Computed values

Task: estimate the r2SCAN shifted to the HSE06 gap result for trigonal SrCa(SO4)2 (space group P-3m1, #164).
Answer: refractive index at 589 nm (across c) 1.57 and refractive index at 589 nm (along c) 1.59

Task: estimate the r2SCAN meta-GGA result for tetragonal La2ScAu3Ga4 (space group P-4m2, #115).
Answer: mean Bader basin volume (La) 22.9 Å³, mean Bader basin volume (Sc) 12.4 Å³, mean Bader basin volume (Au) 27.0 Å³ and mean Bader basin volume (Ga) 18.7 Å³

Q: What does r2SCAN meta-GGA give for Eu2GeO4(CO3) (space group P-1)?
A: The nearest neighbours (C–O) is 1.28 Å, the nearest neighbours (Ge–O) is 1.73 Å and the nearest neighbours (Eu–O) is 2.30 Å.

Task: estimate the r2SCAN+rVV10 result for orthorhombic La2YMgTe5 (space group Cmc21, #36).
Answer: states at the Fermi level 0.32 per eV per atom

Task: estimate the r2SCAN meta-GGA result for cubic La4Ir3 (space group I-43d, #220).
Answer: volume 25.9 Å³ per atom

Q: What does r2SCAN shifted to the HSE06 gap give for monoclinic Li4RhZrO6 (space group C2, #5)?
A: The refractive index at 589 nm (at 26° from c) is 1.77, the refractive index at 589 nm (at 34° from b) is 2.08 and the refractive index at 589 nm (at 39° from a) is 2.83.

Task: estimate the r2SCAN meta-GGA result for MgNi6In8 (space group R-3).
Answer: mean Bader charge (Mg) 1.57 e, mean Bader charge (Ni) -0.59 e and mean Bader charge (In) 0.24 e

Task: estimate the r2SCAN meta-GGA result for tetragonal Ir2PdZn4 (space group I4/mmm, #139).
Answer: volume 15.0 Å³ per atom

Q: What does r2SCAN meta-GGA give for rhombohedral Ca2Al3Si (space group R-3m, #166)?
A: The states at the Fermi level is 0.38 per eV per atom.

Task: estimate the r2SCAN meta-GGA result for monoclinic Sr(NO2)2·H2O (space group P21, #4).
Answer: electron mass (along a) 11 m_e and electron mass (along b) 14 m_e

Task: estimate the r2SCAN+U result for trigonal Ba3ScTi2O8 (space group P-3m1, #164).
Answer: volume 15.9 Å³ per atom

Task: estimate the r2SCAN meta-GGA result for Sn-119 Moessbauer spectrometry of tetragonal Fe6AlSn (space group P4/mmm, #123).
Answer: isomer shift against CaSnO3 or SnO2 (Sn) 1.36 mm/s, quadrupole splitting (Sn) -0.13 mm/s, field gradient Vzz (Sn) 1.60 ×10²¹ V/m² and field gradient's asymmetry (Sn) 0.00